DFT results

1. MoPdSi in Pnma: GGA-PBEsol bulk modulus 232 GPa